Simulation summary

We ran r2SCAN+rVV10 on a C atom (bonded to H and 2 C, and to Cu of the surface; one of 5 alike) of intact adsorbed aniline on Cu(100) (clean surface) (0.99 nm⁻² coverage) and found that its bond length d(C-H) is 1.09 Å, its lower end of the C–C bond-length range is 1.41 Å, its longest C–C bond length is 1.42 Å, its C(adsorbate)-Cu(surface) bond distance is 2.24 Å and its height h above the top non-H atom of the adsorbate-free slab is 2.2 Å.
When InMe3 adsorbed on bare anatase TiO2(001) (coverage 0.78 per nm², reacted: split into InCH3 (on O) and 2 × CH3 (on Ti), 2 In-C bonds opened) is calculated with rev-vdW-DF2//r2SCAN+rVV10 (remark: not checked against measurements; the real surface's reconstruction is left out; the surface is metastable, as it has a lower form; other products may be lower), the reactive adsorption energy from the gas (negative if exothermic) is -2.05 eV.
We ran harmonic transition-state theory on optB88-vdW//rev-vdW-DF2 on the reaction CH3CH(CH3)OH* → CH3CH(CH2)OH* + H* on Ru(0001) precovered with 1.3 PhEt per nm² (1.59 nm² cell, PhEt: ethylbenzene) (remark: the same calculation in rev-vdW-DF2 missed its lab check on clean surfaces' barriers; any barrier to entering the layer is left out; may be too fast, as any rise to the separated fragments isn't counted) and found that its base-10 logarithm of the reaction probability per incident gas molecule at 300 °C, if not blocked by the layer is -3.0.
When a Mo substitutional on Si in 4H-silicon carbide (4H, Si(k) site, charge state +1, 1 unpaired electron, free-carrier scattering neglected, defect concentration 1×10²⁰ cm⁻³) is calculated with PBEsol (partly with r2SCAN force constants) + T-matrix and Boltzmann transport (remark: the same calculation in r2SCAN missed its lab check on dopants that give free carriers; the defect's scattering is probably a little low; leaves out scattering by the defect's spin or reorientation; rough, as its electronic state depends on the k-points; the force constants are rough; sensitive to a small gap between the defect's levels), the κ_lat perpendicular to c at 300 K is 153 W m⁻¹ K⁻¹ and the lattice thermal conductivity along the c axis at 300 K is 135 W m⁻¹ K⁻¹.
When interstitial O in amorphous InGaZnO4 of low density (5.53 g/cm³) (at a site where it rests at charge 0 as a peroxide ion, with O bonded to Zn at 2.06 Å, Ga at 2.28 Å, In at 2.38 Å, and O bonded to Zn at 2.01 Å, In at 2.19 Å) is calculated with DD-PBE0 (remark: a learned potential made the glass; not checked against measurements, and a related check on crystals missed; a single hole may be bound too weakly; one site in one model), the U_eff is 0.02 eV.
We ran RPBE//r2SCAN+rVV10 on the ligand transfer F* + AlCl(CH3)2 → Cl* + AlF(CH3)2, which hands Cl to a top Hf atom (originally bonded to 6 F) on amorphous HfOF2 (1.39 nm² cell) (remark: not checked against measurements; one site of one small amorphous model) and found that its pre-reaction adsorption energy, negative for a bound state is -0.46 eV, its energy of the separated products relative to the separated reactants is 0.09 eV, its reaction energy from the separated reactants to the adsorbed products, before desorption is -0.52 eV and its ΔE_des of the gaseous product is 0.61 eV.
When an O atom (of a hydroxyl; neighbours Ga at 1.94 Å (which has 5 O), In at 2.26 Å (4 O), In at 2.50 Å (6 O); H at 0.983 Å; 0.98 Å from the defect) at interstitial H (charge -1; as a hydroxyl; nearest metals Ga at 2.5 Å, In at 2.7 Å, In at 2.8 Å, In at 3.0 Å and In at 3.1 Å) in amorphous In-Ga-O with In:Ga = 2:1 is calculated with LAK on r2SCAN geometries (remark: such values missed their lab check; a learned potential made the glass; it may ionize in a larger cell; metals trap two of the electrons, and in HSE06 such forms are almost never as stable as charge +1; includes a lasting rearrangement of the glass), the ¹⁷O quadrupole coupling C_Q (eQV_zz/h) is -6.09 MHz and the quadrupolar asymmetry parameter η_Q is 0.31.
When S migration by the interstitial mechanism in MoSi2 in I4/mmm (at the highest saddle for diffusion within the (001) plane, S next to 2 Si and 3 Mo, host Si displaced off the lattice sites) is calculated with r²SCAN, the shortest sulfur-silicon distance is 2.05 Å, the shortest sulfur-molybdenum distance is 2.13 Å, the off-centre distance of sulfur from the closest ideal silicon site (vacated) is 1.45 Å and the jump length λ of the sulfur atom is 1.24 Å.
We ran RPBE on r2SCAN geometries on Ir dissolved in rhenium in P6_3/mmc (remark: the same calculation in r2SCAN missed its lab check on differences between solutes) and found that its Q_vac (equilibrium, from the most stable site) is 5.35 eV.
When cubic SrTiO3 (Pm-3m) with Nb on 12.5% of the Ti sites (2.1×10²¹ cm⁻³) (periodic array of neutral dopants, at the undoped r2SCAN lattice, no spin-orbit coupling) is calculated with TASK on r2SCAN geometries (remark: the same calculation in HSE06 missed its lab check; forms that distort the whole host were lower), the Fermi level position above the VBM is 3.127 eV, the electron effective mass from the plasma frequency is 0.759 m0 and the plasma energy E_p without background dielectric screening is 1.95 eV.
When a bilayer of BiTeCl (Te-Bi-Cl from the bottom) with its upper layer shifted 5/12 of the cell's long diagonal from AbC CaB stacking (sites lettered from the bottom, anions in capitals, AbC AbC is at 1/3) is calculated with r2SCAN+rVV10 (remark: not checked against measurements), the total energy referenced to the AbC AbC stacking order is 12.30 meV per unit cell, the interlayer gap Δz between the interfacial atomic planes is 3.145 Å and the electrostatic potential of the top vacuum region relative to the bottom one is -1931.8 mV.
We ran r2SCAN+rVV10 on one Ne atom in Ga2O3 glass (at one cell's bottleneck, in a ring of 4 Ga and 4 O atoms, centred 1.59 Å from the nearest atom of the undisturbed glass, closest contact Ne to O 2.20 Å) (remark: a learned potential made the glass) and found that its hop length is 3.3 Å, its max. net displacement of a matrix atom in the diffusion jump is 0.3 Å, its saddle-point energy of that single hop relative to its higher-energy endpoint (lower-precision settings) is 1.24 eV and its single-hop migration barrier from the deeper site (coarser settings) is 1.35 eV.
We ran r²SCAN on Ag migration by the interstitial mechanism in V2AlC in P63/mmc (remark: not checked against measurements) and found that its barrier to migration parallel to the (001) plane is 0.31 eV, its upper limit on the migration energy for diffusion in all three dimensions is 7.94 eV and its formation energy of the highest transition state for Ag migration, referenced to bulk Ag is 4.28 eV.
When a Si dangling bond (backed by three Si, a centre of the Pb family) near the interface of SiO2 on Si(001) (model 3) (0.9 Å into the Si from interface 1, total charge 0, reaction: Si-H + H2O → Si-OH + H2) is calculated with HISS (remark: one path at one site in one model; not checked against measurements), the reverse activation energy is 1.94 eV.
We ran HSE06 ΔSCF on an O atom (bonded to 1 H at 0.96 Å, 1 In at 2.14 Å and 1 Zn at 2.26 Å; bonded to the added H; 4.7 Å into the amorphous InGaZnO4 from the interface) at C on O's site with added H (charge +5; 2.7 Å into the amorphous InGaZnO4 from the interface) in a stack of a-Al2O3 on a-InGaZnO4 (remark: atoms' shifts narrowly missed their lab check; one small model of the interface; includes a wider rearrangement of the stack; atoms move off their sites) and found that its ΔE_B(O 1s) referenced to the average line position inside the a-InGaZnO4 layer without the defect is 1.87 eV.
When the intermediate in the aqueous cleavage of the Ge-Ge bond of GeH(GeH3)2-GeH3 (a cluster model of germanium) by NH2O⁻ (3 further explicit waters, etchant at 1 mol/L, direct path with no adduct; at this point: with the bond broken and a new group on the center) is calculated with B3LYP-D4/C-PCM, the Ge(central)–Ge(leaving) bond length is 5.505 Å, the interatomic distance between Ge and O in the new bond is 1.869 Å and the angle between the newly formed bond and the leaving-group bond is 48 deg.
When an Y substitutional on Al complexed with a Ga substitutional on Al in alpha-aluminum oxide (charge -1, spin 1/2, about C1 symmetry, nucleus: Ga with 4 O at 1.88 to 2.23 Å, part of the defect and with the most spin) is calculated with r2SCAN on HSE06 geometries (remark: this charge is never the stable one), the ∫(ρ↑ − ρ↓) dV over the atom's Voronoi cell is 0.411 electrons.
When non-polar orthorhombic (Pbcn) Hf0.75Zr0.25O2 with Ti on 3.12% of the cation sites (stress-free, one quasi-random Hf23Zr8TiO64 cell) is calculated with HSE06 on r2SCAN+rVV10 geometries (remark: not checked against measurements), the HOMO energy relative to the polar Pca2_1 phase, anion-aligned is -0.41 eV and the CBM position referenced to the CBM of the polar Pca21 phase, using anion alignment is 0.23 eV.
We ran r2SCAN with a full core hole on an O atom (neighbours Ga at 1.86 Å (which has 4 O), In at 2.04 Å (5 O), In at 2.31 Å (5 O); 1.98 Å from the defect) at an O vacancy (charge +2; the missing O was bonded to 1 In and 2 Ga; nearest metals Ga at 2.2 Å, In at 2.2 Å, Ga at 2.8 Å, Zn at 3.0 Å and In at 3.1 Å) in a-In–Ga–Zn–O with cation ratio In:Ga:Zn = 2:3:1 (remark: such values missed their lab check; a learned potential made the glass) and found that its chemical shift of the O K absorption edge onset vs. the same atom with the defect absent is -0.50 eV and its defect-induced shift of the same atom's O K-edge absorption centroid is -0.13 eV.
We ran HSE06 ΔSCF on r2SCAN geometries on an O atom (neighbours Ga at 1.90 Å (which has 5 O), Zn at 2.05 Å (4 O), Zn at 2.06 Å (4 O), In at 2.16 Å (7 O)) in amorphous In-Ga-Zn oxide (In:Ga:Zn = 4:1:1) (defect-free, quenched sample 6) (remark: not checked against measurements; a learned potential made the glass) and found that its O 1s XPS binding energy shift vs. the mean over O atoms in the defect-free film is -0.05 eV.
When the band of the Si-O stretch of O bonded to Ir and Si (mixed with the rock of CH2 bonded to two C; 2 modes per cell) at the reacting site after the step O-H* + Ir(EtCp)(cod) → O-Ir(cod)* + EtCpH (cod = 1,5-cyclooctadiene) on low-cristobalite SiO2(101) (single-silanol coverage: 4.9 nm⁻²) (cell covering 1.6 square nanometres) is calculated with rev-vdW-DF2 (remark: not checked against measurements; the product may have lower forms), the IR intensity per cell from the dynamic dipole normal to the surface is 170 km/mol.
We ran LAK on r2SCAN geometries on an O atom (bonded to 4 Zn; 2.96 Å from the defect) at interstitial H (charge -1; as H on metal; nearest metals Zn at 1.5 Å, Zn at 2.0 Å, Zn at 2.7 Å, Zn at 2.8 Å and Zn at 3.0 Å) in amorphous Ga-Zn oxide (Ga:Zn = 1:5) (remark: such values missed their lab check; a learned potential made the glass; usually not the lowest form at this charge; the sign means little, as η is near 1) and found that its ¹⁷O quadrupole coupling C_Q (eQV_zz/h) is -1.27 MHz.
We ran rev-vdW-DF2 on the COOH adsorbate on Ir(211) precovered with ethylcyclopentadienyl at an areal density of 1.6 nm⁻² (1.82 nm² of surface per periodic cell) (remark: this method missed its lab check on clean surfaces; the clean surface's cell may differ in width) and found that its change in adsorption energy relative to the clean surface (positive = weaker binding) is 0.01 eV.
When [Co(C7H4O3)(H2O)4] in water (octahedral, quartet, ligand bound by 1 carboxyl O and 1 phenolic O; ligand, in any protonation state: salicylate) is calculated with B3LYP-D4/C-PCM with no outer waters, the oxygen–hydrogen bond length for the most positive hydrogen is 0.971 Å, the zero-point energy (ZPE) is 509.5 kJ/mol and the coordination number of the Co center is 6.